First-principles data

BiCe2O2 [I4/mmm], +1.5% (100) biaxial strain; GGA-PBE; net spin moment 0.40 μB per atom